When a shorted capacitor of polar (Pca21) Hf0.5Zr0.5O2 (001) between Mo(110) electrodes (8 cation planes thick, ordered alloy, bcc Mo strained to fit the film, abrupt single-domain model, polarization counted from cubic fluorite, with 1/2 O added and 1/2 H added for each outermost cation at its top interface, polarized toward the top interface, at the interface that the polarization points toward) is calculated with r²SCAN+rVV10 (remark: not checked against measurements), the z(outermost O) − z(outermost cations) in the film (z pointing outward) is 1.30 angstrom.